First-principles data

formula & symmetry & system & functional & work function [eV] \\
\hline
YAuSi & P63/mmc & (0001) surface, ending in Y over AuSi & r2SCAN & 3.59 \\
Ti15TaO32 & P-4m2 & (100) surface, ending in Ti3TaO8 over Ti4O8 & r2SCAN+U & 3.69 \\
Ca3Pd2Ag & P4/mmm & (103) surface, ending in Ca3Pd2Ag over Ca3Pd2Ag & r2SCAN & 2.84 \\
Al4 Co1 La1 & Pmma & (100) slab, outermost layer Al, subsurface Al and LaCoAl & r2SCAN & 4.53 \\
SrCa2Ag2Al7 & R-3m & (10-11) surface, ending in Ca over Al & r2SCAN & 2.90 \\
Al2 Mg1 Pd3 & P4/mmm & (001) slab, outermost layer Pd, subsurface Al & r2SCAN & 4.83 \\
Cu1 Si1 Sm1 & P6_3/mmc & (10-10) slab, outermost layer a half-occupied layer of Sm, subsurface CuSi & r2SCAN & 2.07 \\
TiW3 & P4/mmm & (110) surface, ending in half a plane of W over TiW & r2SCAN & 3.75 \\